Computed values

At the DFT-LDA level, Sn5Si2C in P3m1 shows a formation energy of 0.42 eV/atom.

At the PET-OMat-S (machine-learned potential) level, LaNi2Ga2 in I4/mmm shows a formation energy of -0.54 eV/atom.

At the DFT (PBEsol) level, Au4BrCl3 in Amm2 shows a formation energy of 0.11 eV/atom.

According to vdW-DF-C09, BaIrSiO6 in P312, trigonal (uniaxial [11-20] strain of -1%) has a density of states within about 0.2 eV of the Fermi level of 0.664 states/eV per atom, a spin polarisation near the Fermi level of 28.61 % and a largest spin moment on one atom of 0.600 μB.

At the DFT (PBEsol) level, A15 Nb3Ge in Pm-3n (+1.5% uniaxial strain along [001]) shows a density of states within about 0.2 eV of the Fermi level of 1.257 states/eV per atom and a uniaxial stress, positive in tension of 1.968 GPa.

At the DFT (r2SCAN) level, Nb2N2SO in P-1, triclinic shows a volume of 12.3 Å³/atom.

According to DFT (PBEsol), LaZrCo2Sn2 in P-3m1, trigonal (remark: without LO-TO splitting) has a highest zone-center phonon frequency of 217 cm-1.

At the DFT-LDA level, CsIrS2 in P63/mmc, hexagonal shows a computed band gap of 1.04 eV.

According to r²SCAN+SOC, Zr2MoAu in P4/mmm, tetragonal (+2.25% shear deformation between [100] and [001]) has a density of states within about 0.2 eV of the Fermi level of 0.743 states/eV per atom, a mean Fermi velocity of 3.866 10⁵ m/s, an energy relative to the unstrained cell of 0.703 meV/atom and a shear stress of 0.657 GPa.

At the DFT-LDA level, MgCdVO4 in Cm, monoclinic shows a largest spin moment on one atom of 0.965 μB.

At the DFT (PBEsol) level, Ti4IrPt in P4/mmm, tetragonal (remark: without LO-TO splitting) shows a highest zone-center phonon frequency of 345 cm-1.

According to DFT (PBEsol), RbBC in P63/mmc has a volume of 12.5 Å³/atom.

According to DFT (r2SCAN), Al3As2Sb in P3m1, trigonal has a formation energy of -0.47 eV/atom.

According to DFT (PBEsol), NbNi5 in F-43m has a density of states within about 0.2 eV of the Fermi level of 0.773 states/eV per atom, a shear modulus (Hill average) of 116.0 GPa, a Young's modulus (Hill average) of 299.4 GPa, an elastic constant C11 of 376.3 GPa, an elastic constant C12 of 169.4 GPa and an elastic constant C44 of 125.2 GPa.

According to DFT-LDA, BaCuBiSe3 in P21/m, monoclinic (remark: doubtful: it includes the strain energy of another functional's geometry) has a formation energy of -0.90 eV/atom.

According to WC, B2 RuZr in Pm-3m has a computed band gap of 0.00 eV.